compound; space group; case; method; average outward movement of the atoms coordinating the defect site [Å]; maximum atomic displacement in the host lattice [Å]
tetragonal Mn4Ti5W; P4/mmm; neutral Ti-site vacancy (VTi) (8-fold site), 40-atom cell; GGA-PBEsol; -0.039; 0.045
orthorhombic LiO6ScTi2; Pmc21; neutral antisite Ti on the Sc sublattice (TiSc), 40-atom cell; HSE; -0.029; 0.055